Simulation summary

r2SCAN run on Pb2Ti3O8 (space group C2/m) finished: mean electron mass = 1.43 m_e
rev-vdW-DF2 run on AlIn2Sc3N6 (space group Amm2), indium-site lead (Pb_In) (site 2 of 2), 25% Pb (remark: doubtful) finished: net spin moment of the cell = 0.332 μB, largest spin moment on one atom = 0.070 μB
PET-OMAD-S (machine-learned potential) run on Al7La2Mg (space group P-4m2), aluminum-site lead (Pb_Al) (site 2 of 5), 1 in 28 finished: substitution energy = 0.76 eV
HSE06 run on HfTi3Mn2 (space group P4/mmm), (110) surface, 8.5 Å film finished: theoretical band gap = 0.00 eV
PET-OMat-S (machine-learned potential) run on FeGe2 (100) surface (space group I4/mcm), 11.6 Å film finished: surface energy = 1.17 J/m2
SG4 run on NiSr2Ge2 (010) surface (space group C2/m), 4.3 Å film finished: density of states within about 0.2 eV of the Fermi level = 0.757 states/eV per atom
r2SCAN run on VTaB2 (space group Pm) finished: theoretical band gap = 0.00 eV
HSE06 run on MgHg3Se4 (space group P-43m), Br substituting for Se, 1 in 16 finished: theoretical widest gap near the Fermi level = 0.736 eV, theoretical gap between filled and empty levels = 0.000 eV
r2SCAN run on MgZnAl (space group P-62m), Cd substituting for Mg, 11.1% Cd finished: lattice constant a = 6.789 Å, lattice constant c = 3.961 Å, mean distance from the doped site to its 11 nearest neighbours = 2.983 Å, change in volume per atom = 0.409 %
r2SCAN+SOC run on Cu2HgSnS4 (space group Pmn21) (remark: doubtful: it includes the strain energy of another functional's geometry) finished: energy of formation = -0.41 eV/atom
LDA run on Li3AlGa2O6 (space group Cm), (010) surface, 4.6 Å film (remark: doubtful: it includes the strain energy of another functional's geometry) finished: surface energy = 1.18 J/m2
PBEsol run on ZnPt3Ba2Si4 (space group P-4m2), neutral silicon interstitial (Si_i), 30-atom cell finished: density of states within about 0.4 eV of the Fermi level = 0.417 states/eV per atom